{"compound": "wurtzite GaN", "system": "defect pair of P substituting for N and a Ga self-interstitial, net spin 0 μB at charge +3 and 1 μB at charge +2, in a metastable form at charge +2", "method": "hybrid DFT (HSE06)", "remark": "one charge is never the lowest (negative U); such energies were too low in their lab check", "vertical optical emission energy, conduction band to defect, charge +3 before capture [eV]": 0.39, "vertical electron photoionization energy of the defect in charge state +2 [eV]": 1.66, "classical (Franck-Condon) emission energy for radiative hole capture at charge +2 [eV]": 1.55, "vertical photoionization energy for hole emission from charge state +3 [eV]": 2.82}
{"compound": "C", "space_group": "Fd-3m", "system": "Zr on C's site, net spin 1 μB at charge +1 and 0 μB at charge 0", "method": "DFT (r2SCAN)", "remark": "such energies were too low in their lab check", "vertical optical emission energy, conduction band to defect, charge +1 before capture [eV]": 3.96, "vertical photoionization energy for hole emission from charge state +1 [eV]": 0.40}
{"compound": "HfZrO4", "space_group": "Pc", "system": "Al on Hf's site, net spin 1 μB at charge 0 and 0 μB at charge -1", "method": "HISS", "remark": "the same atoms are lower as another defect; such values missed their lab check", "vertical optical emission energy, conduction band to defect, charge 0 before capture [eV]": 3.25, "vertical electron photoionization energy of the defect in charge state -1 [eV]": 6.44}
{"compound": "β-Ga2O3", "space_group": "C2/m", "system": "Se on O's site, on the O site with 3 Ga neighbours at a mean 1.91 Å, net spin 0 μB at charge +4 and 1 μB at charge +3, in a metastable form at charge +4", "method": "DD-r2SCAN", "remark": "it has rearranged away from the named sites; a lower electronic state was found; one charge is never the lowest (negative U); an unsure charge correction; such values missed their lab check", "vertical optical emission energy, conduction band to defect, charge +4 before capture [eV]": 1.18}
{"compound": "monoclinic HfO2", "space_group": "P21/c", "system": "Ca on Hf's site next to a vacancy of O, on the O site with 3 Hf neighbours at a mean 2.08 Å, net spin 1 μB at charge -1 and 0 μB at charge -2, in a metastable form at charge -2", "method": "DD-r2SCAN", "remark": "the host also self-traps holes; such values missed their lab check", "classical (Franck-Condon) emission energy for radiative hole capture at charge -2 [eV]": 4.53, "vertical photoionization energy for hole emission from charge state -1 [eV]": 6.39}
{"compound": "alpha-Al2O3", "space_group": "R-3c", "system": "C on O's site next to a vacancy of O, net spin 1 μB at charge +1 and 0 μB at charge 0, in a metastable form at charge +1", "method": "hybrid DFT (HSE06)", "remark": "such energies were too low in their lab check", "vertical optical emission energy, conduction band to defect, charge +1 before capture [eV]": 2.89, "vertical electron photoionization energy of the defect in charge state 0 [eV]": 5.42, "classical (Franck-Condon) emission energy for radiative hole capture at charge 0 [eV]": 2.70, "vertical photoionization energy for hole emission from charge state +1 [eV]": 5.22}
{"compound": "InGaZnO₄", "space_group": "P2/m, monoclinic", "system": "defect pair of Si substituting for Ga and a Ga vacancy defect, with its cations ordered, net spin 1 μB at charge -1 and 0 μB at charge -2, in a metastable form at charge -1", "method": "DFT (r2SCAN)", "remark": "one charge is never the lowest (negative U); such energies were too low in their lab check", "vertical optical emission energy, conduction band to defect, charge -1 before capture [eV]": 0.53, "vertical electron photoionization energy of the defect in charge state -2 [eV]": 1.47, "classical (Franck-Condon) emission energy for radiative hole capture at charge -2 [eV]": 0.32, "vertical photoionization energy for hole emission from charge state -1 [eV]": 1.26}
{"compound": "hexagonal La₂O₃", "system": "Cu substituting for La, net spin 1 μB at charge -1 and 0 μB at charge -2", "method": "hybrid DFT (HSE06)", "remark": "it has rearranged away from the named sites; the host also self-traps holes; such energies were too low in their lab check", "classical (Franck-Condon) emission energy for radiative hole capture at charge -2 [eV]": 0.87, "vertical photoionization energy for hole emission from charge state -1 [eV]": 4.58}
{"compound": "4H-SiC", "system": "defect pair of As substituting for Si and Cl substituting for C, on the hexagonal site of Si and the quasi-cubic site of C, net spin 1 μB at charge +3 and 0 μB at charge +2", "method": "DFT (r2SCAN)", "remark": "the pair isn't bound at some charges; such energies were too low in their lab check", "vertical optical emission energy, conduction band to defect, charge +3 before capture [eV]": 1.61, "vertical photoionization energy for hole emission from charge state +3 [eV]": 0.99}